[r²SCAN-D4//PBE0-D3(BJ)] gas-phase reaction SiH3(NC4H8) → SiH2 + pyrrolidine, NC4H8: pyrrolidino (remark: not checked against measurements; the saddle lies below the separated products): ΔH‡ (298 K), one step = 255.3 kJ mol⁻¹
[CCSD(T)//ωB97X-D3(BJ)] the gas-phase protolysis SiH2Cl2 + (CH3)3CNH2 → SiHCl2NHC(CH3)3 + H2 (remark: the same calculation in ωB97M-V missed its lab check on activation energies): Δ‡H at 298 K (singlet PES, referenced to separated reactants) = 138.4 kJ mol⁻¹
[PBE0-D3(BJ)] gas-phase reaction BH3 + HF → BH2F + H2 (remark: not checked against measurements; the barrier from the reactants' complex may be much higher): one-step activation enthalpy at 298 K relative to the separated reactants = 21.5 kJ mol⁻¹, ΔS‡ (298 K, 1 bar), one step, relative to separated reactants = -123 J/(mol K)
[PBE0-D3(BJ)//ωB97X-D3(BJ)] gas-phase reaction Rh(CH₂CHCH₂)(CO)₂ + HCl → RhCl(CO)₂ + CH₃CHCH₂ (remark: the same calculation in ωB97M-V missed its lab check on activation energies; a lower saddle may exist): Δ‡H at 298 K (singlet PES, referenced to separated reactants) = 55.9 kJ mol⁻¹
[r²SCAN-D4//PBE0-D3(BJ)] the gas-phase reaction Zr(iBu)4 → ZrH(iBu)3 + Me2C=CH2 (remark: not checked against measurements; the saddle lies below the separated products): ΔH‡ (298 K), one step = 92.2 kJ mol⁻¹
[ωB97M-V//ωB97X-D3(BJ)] bimolecular gas-phase exchange SiF₄ + Si₂H₆ → SiHF₃ + SiH₃SiH₂F (remark: not checked against measurements): Δ‡H at 298 K (singlet PES, referenced to separated reactants) = 166.3 kJ mol⁻¹
[r²SCAN-D4//ωB97X-D3(BJ)] conversion of gaseous Nb((CH₃)₃CN)(N(CH₃)₂)3 and NH₃ into gaseous Nb((CH₃)₃CNH)(N(CH₃)₂)3(NH₂) via addition (remark: not checked against measurements): Δ‡H at 298 K (singlet PES, referenced to separated reactants) = 58.2 kJ mol⁻¹
[r²SCAN-D4//PBE0-D3(BJ)] gas-phase reaction GeMe3(NHEt) → GeMe3(NH2) + C2H4 (remark: not checked against measurements): ΔH‡ (298 K), one step = 255.9 kJ mol⁻¹
[PBE0-D3(BJ)] gas-phase reaction Zn(OiPr)2 → ZnH(OiPr) + Me2CO (remark: not checked against measurements): ΔH‡ (298 K), one step = 131.2 kJ mol⁻¹, S_TS − S_reactants at 298 K and 1 bar, single step = -11 J/(mol K)
[PW6B95-D3(BJ)//ωB97X-D3(BJ)] the gas-phase ligand exchange Si(CH3)3(N(CH3)2) + Si2H6 → SiH(CH3)2(N(CH3)2) + CH3SiH2SiH3 (remark: not checked against measurements): Δ‡H at 298 K (singlet PES, referenced to separated reactants) = 259.3 kJ mol⁻¹
[CCSD(T)//ωB97X-D3(BJ)] gas-phase protolysis MoO2Cl2 + HN(CH3)2 → MoO2(N(CH3)2)Cl + HCl (remark: the same calculation in ωB97M-V missed its lab check on activation energies; its basis overbinds saddles with such heavy atoms, so the barrier is probably too low): Δ‡H at 298 K (singlet PES, referenced to separated reactants) = 34.9 kJ mol⁻¹
[ωB97M-V//ωB97X-D3(BJ)] bimolecular gas-phase exchange SiH₂Cl₂ + AlI₃ → SiH₂ClI + AlClI₂ (remark: not checked against measurements): Δ‡H at 298 K (singlet PES, referenced to separated reactants) = 41.9 kJ mol⁻¹
[PBE0-D3(BJ)//ωB97X-D3(BJ)] bimolecular gas-phase exchange ZrCl₄ + SiH₂Cl₂ → ZrHCl₃ + SiHCl₃ (remark: not checked against measurements; the saddle lies below the separated products; a lower saddle may exist): Δ‡H at 298 K (singlet PES, referenced to separated reactants) = 88.7 kJ mol⁻¹
[PBE0-D3(BJ)//ωB97X-D3(BJ)] O-atom transfer MoCl₄(g) + N₂O(g) → MoOCl₄(g) + N₂(g) (remark: the same calculation in ωB97M-V missed its lab check on activation energies; spin-contaminated): Δ‡H at 298 K (singlet PES, referenced to separated reactants) = 136.5 kJ mol⁻¹
[PW6B95-D3(BJ)//ωB97X-D3(BJ)] gas-phase reaction TiBr₄ + CH₃OH → Ti(CH₃O)Br₃ + HBr (remark: the same calculation in ωB97M-V missed its lab check on activation energies): Δ‡H at 298 K (singlet PES, referenced to separated reactants) = 23.4 kJ mol⁻¹
[ωB97M(2)//PBE0-D3(BJ)] gas-phase reaction Be(OEt)2 → BeH(OEt) + MeCHO (remark: not checked against measurements; the saddle lies below the separated products): ΔH‡ (298 K), one step = 182.4 kJ mol⁻¹